1. m-zirconium oxide, Ta_Zr–Al_Zr center, charge -1, spin 1/2, about C1 symmetry, nucleus: Zr with 7 O at 2.04 to 2.28 Å, 3.4 Å from the atom with the most spin: DD-PBE0 on HSE06 geometries (remark: not checked against measurements) CQ(⁹¹Zr) -20.0 MHz